First-principles data

formula; case; theory; remark; E_V-referenced ε(+6/+2) of bixbyite In2O3 [eV]
substitutional carbon defect (C_O) near the interface of bixbyite In2O3(001) capped with amorphous Al2O3; 2.5 Å into the bixbyite In2O3 from interface 1; TASK; "one site in one model; the defect moves or rebonds away from this site; includes a wider rearrangement of the stack; an unsure charge correction; the same calculation in HSE06 missed its lab check"; 1.45